crystal; space group; case; method; remark; result
CO adsorbed on the bare (110) facet of Ta; -; adsorbed without dissociation, 0.81/nm²; rev-vdW-DF2; the same calculation in r2SCAN+rVV10 missed its lab check; adsorption energy (negative if bound) -2.90 eV
gas-phase electron collision with C2F5CH=CH2 that yields a singly charged atomic fluorine cation, neutral CH2CHCF2CF2 and 2 free electrons; -; parent molecule: 3,3,4,4,4-pentafluoro-1-butene; r2SCAN-D4//ωB97X-D3(BJ); -; thermochemical threshold energy at 0 K 22.73 eV
ferroelectric Pca2_1 Hf0.5Zr0.5O2(001) film sandwiched between Al(111) electrodes under short-circuit conditions; -; 8 cation layers thick, ordered alloy, fcc Al strained to match the film, abrupt interfaces, single domain, polarization relative to cubic fluorite; r2SCAN+rVV10; "not checked against measurements; the electrode is strained by up to 6.9%"; "out-of-plane zero-field polarization of the structure in the film's middle (counted from cubic fluorite) 56.6 μC/cm²; electric displacement field in the film's middle 56.7 μC/cm²; out-of-plane strain in the film's middle (relative to the bulk at the same in-plane lattice) -0.1 %"
gaseous NiS⁻; -; doublet, anion of: nickel monosulfide; r2SCAN-D4//ωB97X-D3(BJ); "a ground state's spin is unsure; an electronic state is unsure"; electronic energy of the quartet relative to the doublet -0.01 eV
the aqueous cleavage of the Hf-O bond of Hf(OH)3-OTi(OH)3 (a cluster model of doped or mixed HfO2) by HF; -; 3 further explicit waters, etchant at 1 mol/L, a path on which the metal first binds the new group; LC-ωPBE-D3(BJ)/SMD//B3LYP-D4; "this method missed its lab check; includes the metal's uptake of water; the metal may hold too few waters; forms with a further bridge, which can be much lower, were left out"; "Gibbs energy of the reactant complex relative to the separated reactants (25 °C) -58.5 kJ/mol; Gibbs energy of the first transition state relative to the separated reactants (Hf-F forms, 25 °C) -21.9 kJ/mol; Gibbs energy of the first intermediate relative to the separated reactants (with the bond whole and a new group other than water on the metal, 25 °C) -94.7 kJ/mol; Gibbs energy of the second transition state relative to the separated reactants (H transfer, 25 °C) -49.9 kJ/mol; Gibbs energy of the second intermediate relative to the separated reactants (with the bond whole and a new group other than water on the metal, 25 °C) -74.8 kJ/mol; Gibbs energy of the third transition state relative to the separated reactants (Hf-O breaks, 25 °C) -25.1 kJ/mol"
amorphous Al2O3 surface at a coverage of 7.2 OH per nm²; -; "Si atom (in C3H7Cl2Si; bonded to C and 2 Cl, and to O of the surface) of reacted Si(nPr)Cl3 (split into C3H7Cl2Si (on O) and Cl (with no bond to the surface)), areal coverage of 0.90 per square nanometer"; r2SCAN on r2SCAN+rVV10 geometries; "one small patch, and a learned potential made the glass; the surface is metastable, as it has a lower form; other products may be lower"; "Bader charge of Si (ground state) 2.92 e; Bader charge of Si (with the core hole, counting its charge) 2.36 e; adsorbate's gain of Bader electrons with the core hole (which overstates the charge transfer) 0.20"
TiO2 in the rutile structure with Al on 1 of the Ti sites and F on 1 of the O sites in 8 formula units; -; fully strained (110) epilayer on RuO2, lowest-energy configuration sampled, SG Cm, axes as in ideal rutile, a ≤ b; DFT (PBEsol); not checked against measurements; "lattice constant a 4.488 Å; lattice constant b 4.488 Å; lattice constant c 3.094 Å; volume per formula unit 31.14 Å³; largest deviation of a cell angle from 90° 1.5 degrees"
gaseous TaCl4(OSiH3); -; name: tetrachloro(siloxo)tantalum; ωB97M-V//ωB97X-D3(BJ); -; "Cl 3p share of the orbital emptied by vertical ionization 99 %; root-mean-square radius of the orbital emptied by vertical ionization 2.4 Å"
the gas-phase dissociative electron attachment e⁻ + WOS → WO + S⁻; -; -; r2SCAN-D4//ωB97X-D3(BJ); "not checked against measurements; a ground state's spin is unsure"; thermochemical threshold energy at 0 K 3.27 eV
the reaction OH* → H* + O* on Si-terminated NiSi2(111); -; -; rev-vdW-DF2; -; "O-H distance in the transition state (breaking bond) 1.48 Å; magnitude of the transition state's imaginary frequency (rigid slab) 1235 cm-1; net Bader charge on the adsorbate in the transition state -1.36 e; zero-point correction to the forward barrier -0.17 eV"
fcc Cu(111) junction with an Si areal density of 3 × 10¹⁸ m⁻² between the two Cu leads; -; layers listed bottom-up, with close-packed rows aligned and the two leads in twin orientation; DFT (PBEsol); "the same calculation in r2SCAN missed its lab check; an idealized interface"; work of separation (at the weakest cut) 3.07 J/m²
palladium silicide; #189; -; PBEsol + non-self-consistent spin-orbit coupling on rescaled r2SCAN geometries; not checked against measurements; bulk ballistic conductance per area at 300 K (along [1-100]) 0.342 ×10¹⁵ S/m²